reaction [Zr(OH)₂(H₂O)₆]²⁺ + C₁₀H₁₆N₂O₈ ⇌ [Zr(C₁₀H₁₄N₂O₈)(H₂O)₂]²⁺ + 6 H₂O in aqueous solution, ligand, in any protonation state: ethylenediaminetetraacetate
functional: ωB97M-V/C-PCM//B3LYP-D4 with no outer waters
remark: not checked against measurements, and ωB97M-V/SMD's mean absolute error on binding constants is 9.3 log units
logarithmic equilibrium constant log K at 25 °C: 24.6

reaction [Ge(C₂H₃O₂)(OH)₄]⁻ + C₂H₄O₂ ⇌ [Ge(C₂H₃O₂)₂(OH)₃]⁻ + H₂O in aqueous solution, ligand, in any protonation state: acetate
functional: ωB97M-V/C-PCM//B3LYP-D4 with no outer waters
remark: not checked against measurements, and ωB97M-V/SMD's mean absolute error on binding constants is 9.3 log units
logarithmic equilibrium constant log K at 25 °C: -0.5

aqueous-phase addition reaction [WO₄]²⁻ + C₆H₆O → [WO₃(C₆H₅O)(OH)]²⁻, ligand, in any protonation state: phenolate
functional: r2SCAN-D4/SMD//B3LYP-D4 with 12 explicit outer waters
remark: not checked against measurements, and ωB97M-V/SMD's mean absolute error on binding constants is 2.5 log units
logarithmic equilibrium constant log K at 25 °C: -4.3

reaction [VO₂(H₃PO₄)(H₂O)₃]⁺ + H₃PO₄ ⇌ [VO(H₂PO₄)(H₃PO₄)(OH)(H₂O)₂]⁺ + H₂O in aqueous solution, ligand, in any protonation state: phosphate
functional: r2SCAN-D4/SMD//B3LYP-D4 with no outer waters
remark: not checked against measurements, and ωB97M-V/SMD's mean absolute error on binding constants is 9.3 log units
logarithmic equilibrium constant log K at 25 °C: 5.5